Computed values

hexagonal Hf4SeS [P-6m2, No. 187] / SOGGA / volume: 19.3 Å³ per atom
tetragonal K2MgCdAs2 [P-4m2, No. 115] / r2SCAN / formation energy from the elements: -0.71 eV atom⁻¹